{"formula": "In6PdSb2", "sg": "P-62m, hexagonal", "xc": "r2SCAN+rVV10", "unsigned quadrupole coupling constant (QCC) of Sb [MHz]": 115, "highest nuclear quadrupole resonance frequency of antimony [MHz]": 34.4}
{"formula": "AgSTl", "sg": "Pnma, orthorhombic", "xc": "r2SCAN", "unsigned quadrupole coupling constant (QCC) of S [MHz]": 8.66, "highest nuclear quadrupole resonance frequency of sulfur [MHz]": 4.39}
{"formula": "AuIn3PtSc3", "sg": "P-6, hexagonal", "xc": "r2SCAN", "unsigned quadrupole coupling constant (QCC) of In [MHz]": 170, "highest nuclear quadrupole resonance frequency of indium [MHz]": 28.2}
{"formula": "Ba2SrTe7Th", "sg": "Imm2, orthorhombic", "xc": "r2SCAN+rVV10", "unsigned quadrupole coupling constant (QCC) of Sr [MHz]": 6.59, "highest nuclear quadrupole resonance frequency of strontium [MHz]": 1.03, "main component V_zz of the EFG tensor at Th [×10²¹ V/m²]": -7.26, "asymmetry parameter η of the Th EFG tensor": 0.50, "unsigned quadrupole coupling constant (QCC) of Th [MHz]": 546, "highest nuclear quadrupole resonance frequency of thorium [MHz]": 157}
{"formula": "Au2BaInZn", "sg": "I-4m2, tetragonal", "xc": "r2SCAN", "unsigned quadrupole coupling constant (QCC) of Zn [MHz]": 3.82, "highest nuclear quadrupole resonance frequency of zinc [MHz]": 1.14, "main component V_zz of the EFG tensor at In [×10²¹ V/m²]": -6.64, "asymmetry parameter η of the In EFG tensor": 0.00, "unsigned quadrupole coupling constant (QCC) of In [MHz]": 124, "highest nuclear quadrupole resonance frequency of indium [MHz]": 20.7}
{"formula": "FeScSi2Ti", "sg": "C2/m, monoclinic", "xc": "r2SCAN", "unsigned quadrupole coupling constant (QCC) of Ti [MHz]": 21.4, "highest nuclear quadrupole resonance frequency of titanium [MHz]": 4.29, "main component V_zz of the EFG tensor at Fe [×10²¹ V/m²]": 3.75, "asymmetry parameter η of the Fe EFG tensor": 0.24}
{"formula": "ZnGa6Al12", "sg": "R-3", "xc": "r2SCAN", "unsigned quadrupole coupling constant (QCC) of Ga [MHz]": 10.4, "highest nuclear quadrupole resonance frequency of gallium [MHz]": 5.59}
{"formula": "RbKLiAlF6", "sg": "R-3m", "xc": "r2SCAN", "unsigned quadrupole coupling constant (QCC) of K [MHz]": 0.209, "highest nuclear quadrupole resonance frequency of potassium [MHz]": 0.104, "main component V_zz of the EFG tensor at Li [×10²¹ V/m²]": 0.058, "asymmetry parameter η of the Li EFG tensor": 0.00, "unsigned quadrupole coupling constant (QCC) of Li [MHz]": 0.056, "highest nuclear quadrupole resonance frequency of lithium [MHz]": 0.028}
{"formula": "NaBr·H2O", "sg": "Pmma, orthorhombic", "xc": "r2SCAN+rVV10", "unsigned quadrupole coupling constant (QCC) of O [MHz]": 8.83, "highest nuclear quadrupole resonance frequency of oxygen [MHz]": 2.42, "main component V_zz of the EFG tensor at H [×10²¹ V/m²]": 3.80, "asymmetry parameter η of the H EFG tensor": 0.13, "unsigned quadrupole coupling constant (QCC) of H [MHz]": 0.263, "highest nuclear quadrupole resonance frequency of hydrogen [MHz]": 0.205}
{"formula": "LiNdO4Ti", "sg": "P4/nmm, tetragonal", "xc": "r2SCAN", "unsigned quadrupole coupling constant (QCC) of Ti [MHz]": 18.2, "highest nuclear quadrupole resonance frequency of titanium [MHz]": 3.89}
{"formula": "CuSTa5", "sg": "F-43m, cubic", "xc": "r2SCAN", "unsigned quadrupole coupling constant (QCC) of S [MHz]": 3.14, "highest nuclear quadrupole resonance frequency of sulfur [MHz]": 1.57}
{"formula": "Br2Mn", "sg": "P-3m1, trigonal", "xc": "r2SCAN+U+rVV10", "unsigned quadrupole coupling constant (QCC) of Br [MHz]": 24.2, "highest nuclear quadrupole resonance frequency of bromine [MHz]": 12.1}
{"formula": "Br6CaInNa", "sg": "P-31c, trigonal", "xc": "r2SCAN+rVV10", "unsigned quadrupole coupling constant (QCC) of Ca [MHz]": 0.585, "highest nuclear quadrupole resonance frequency of calcium [MHz]": 0.125, "main component V_zz of the EFG tensor at In [×10²¹ V/m²]": -0.21, "asymmetry parameter η of the In EFG tensor": 0.00, "unsigned quadrupole coupling constant (QCC) of In [MHz]": 3.95, "highest nuclear quadrupole resonance frequency of indium [MHz]": 0.659}
{"formula": "Au2GeSrZn", "sg": "Imm2, orthorhombic", "xc": "r2SCAN", "unsigned quadrupole coupling constant (QCC) of Zn [MHz]": 3.96, "highest nuclear quadrupole resonance frequency of zinc [MHz]": 1.14, "main component V_zz of the EFG tensor at Ge [×10²¹ V/m²]": 4.77, "asymmetry parameter η of the Ge EFG tensor": 0.36, "unsigned quadrupole coupling constant (QCC) of Ge [MHz]": 22.6, "highest nuclear quadrupole resonance frequency of germanium [MHz]": 3.73}
{"formula": "AlErPd", "sg": "Pnma, orthorhombic", "xc": "r2SCAN", "unsigned quadrupole coupling constant (QCC) of Al [MHz]": 4.31, "highest nuclear quadrupole resonance frequency of aluminum [MHz]": 1.19}
{"formula": "CoLa2O8Ru", "sg": "P-1, triclinic", "xc": "r2SCAN+U", "unsigned quadrupole coupling constant (QCC) of Co [MHz]": 78.0, "highest nuclear quadrupole resonance frequency of cobalt [MHz]": 15.3, "main component V_zz of the EFG tensor at Ru [×10²¹ V/m²]": 11.0, "asymmetry parameter η of the Ru EFG tensor": 0.38, "unsigned quadrupole coupling constant (QCC) of Ru [MHz]": 123, "highest nuclear quadrupole resonance frequency of ruthenium [MHz]": 35.8}
{"formula": "Au4Ge3InLa2", "sg": "P-4m2, tetragonal", "xc": "r2SCAN", "unsigned quadrupole coupling constant (QCC) of In [MHz]": 225, "highest nuclear quadrupole resonance frequency of indium [MHz]": 37.5}
{"formula": "Hf4Sn3V", "sg": "I4/mcm, tetragonal", "xc": "r2SCAN", "unsigned quadrupole coupling constant (QCC) of V [MHz]": 4.47, "highest nuclear quadrupole resonance frequency of vanadium [MHz]": 0.958}
{"formula": "AsCoGaO", "sg": "P4/nmm, tetragonal", "xc": "r2SCAN", "unsigned quadrupole coupling constant (QCC) of Ga [MHz]": 7.33, "highest nuclear quadrupole resonance frequency of gallium [MHz]": 3.66, "main component V_zz of the EFG tensor at As [×10²¹ V/m²]": -5.30, "asymmetry parameter η of the As EFG tensor": 0.00, "unsigned quadrupole coupling constant (QCC) of As [MHz]": 39.9, "highest nuclear quadrupole resonance frequency of arsenic [MHz]": 19.9}
{"formula": "BiCl6CsSn", "sg": "P312, trigonal", "xc": "r2SCAN+rVV10", "unsigned quadrupole coupling constant (QCC) of Cl [MHz]": 13.8, "highest nuclear quadrupole resonance frequency of chlorine [MHz]": 7.91}
{"formula": "CaIrMg", "sg": "P-62m, hexagonal", "xc": "r2SCAN", "unsigned quadrupole coupling constant (QCC) of Mg [MHz]": 4.07, "highest nuclear quadrupole resonance frequency of magnesium [MHz]": 1.20}
{"formula": "Br6In3NaRb2", "sg": "C2/m, monoclinic", "xc": "r2SCAN+rVV10", "unsigned quadrupole coupling constant (QCC) of Na [MHz]": 1.36, "highest nuclear quadrupole resonance frequency of sodium [MHz]": 0.692}
{"formula": "InGa2CrSe6", "sg": "C2/c", "xc": "r2SCAN", "unsigned quadrupole coupling constant (QCC) of Ga [MHz]": 13.5, "highest nuclear quadrupole resonance frequency of gallium [MHz]": 7.55, "main component V_zz of the EFG tensor at Cr [×10²¹ V/m²]": -0.71, "asymmetry parameter η of the Cr EFG tensor": 0.17, "unsigned quadrupole coupling constant (QCC) of Cr [MHz]": 2.59, "highest nuclear quadrupole resonance frequency of chromium [MHz]": 1.30}
{"formula": "Ga4LaPd2Ru", "sg": "R-3m, rhombohedral", "xc": "r2SCAN", "unsigned quadrupole coupling constant (QCC) of Ru [MHz]": 7.44, "highest nuclear quadrupole resonance frequency of ruthenium [MHz]": 2.23, "main component V_zz of the EFG tensor at Pd [×10²¹ V/m²]": -1.58, "asymmetry parameter η of the Pd EFG tensor": 0.00, "unsigned quadrupole coupling constant (QCC) of Pd [MHz]": 25.3, "highest nuclear quadrupole resonance frequency of palladium [MHz]": 7.59}
{"formula": "RbNaIn4", "sg": "P6/mmm", "xc": "r2SCAN", "unsigned quadrupole coupling constant (QCC) of Na [MHz]": 0.706, "highest nuclear quadrupole resonance frequency of sodium [MHz]": 0.353, "main component V_zz of the EFG tensor at In [×10²¹ V/m²]": 13.9, "asymmetry parameter η of the In EFG tensor": 0.00, "unsigned quadrupole coupling constant (QCC) of In [MHz]": 259, "highest nuclear quadrupole resonance frequency of indium [MHz]": 43.2}
{"formula": "Ba2MnPuO6", "sg": "Fm-3m", "xc": "r2SCAN+U", "unsigned quadrupole coupling constant (QCC) of Mn [MHz]": 2.44, "highest nuclear quadrupole resonance frequency of manganese [MHz]": 0.710, "main component V_zz of the EFG tensor at O [×10²¹ V/m²]": 6.77, "asymmetry parameter η of the O EFG tensor": 0.01, "unsigned quadrupole coupling constant (QCC) of O [MHz]": 4.19, "highest nuclear quadrupole resonance frequency of oxygen [MHz]": 1.26}
{"formula": "pyrochlore Mn2O7Sb2", "xc": "r2SCAN+U", "unsigned quadrupole coupling constant (QCC) of Sb [MHz]": 6.51, "highest nuclear quadrupole resonance frequency of antimony [MHz]": 1.95}
{"formula": "Hf2NiPd", "sg": "C2/m", "xc": "r2SCAN", "unsigned quadrupole coupling constant (QCC) of Pd [MHz]": 135, "highest nuclear quadrupole resonance frequency of palladium [MHz]": 37.2}
{"formula": "SrAlSiH", "sg": "P3m1", "xc": "r2SCAN", "unsigned quadrupole coupling constant (QCC) of H [MHz]": 0.031, "highest nuclear quadrupole resonance frequency of hydrogen [MHz]": 0.023}
{"formula": "Ga2Gd3InMg3", "sg": "P-62m, hexagonal", "xc": "r2SCAN", "unsigned quadrupole coupling constant (QCC) of Mg [MHz]": 1.18, "highest nuclear quadrupole resonance frequency of magnesium [MHz]": 0.318, "main component V_zz of the EFG tensor at In [×10²¹ V/m²]": -3.50, "asymmetry parameter η of the In EFG tensor": 0.20, "unsigned quadrupole coupling constant (QCC) of In [MHz]": 65.3, "highest nuclear quadrupole resonance frequency of indium [MHz]": 10.8}
{"formula": "TbAsO4", "sg": "I41/amd", "xc": "r2SCAN", "unsigned quadrupole coupling constant (QCC) of O [MHz]": 7.86, "highest nuclear quadrupole resonance frequency of oxygen [MHz]": 2.36}
{"formula": "K2CaCl4", "sg": "Pbam", "xc": "r2SCAN+rVV10", "unsigned quadrupole coupling constant (QCC) of Ca [MHz]": 1.90, "highest nuclear quadrupole resonance frequency of calcium [MHz]": 0.370}